Calculated properties

MgHg$_{2}$Te$_{3}$ (No. 36), (100) facet, HgTe termination above MgTe, from the bulk band edges
functional: hybrid DFT (HSE06)
VBM depth below vacuum: 5.7 eV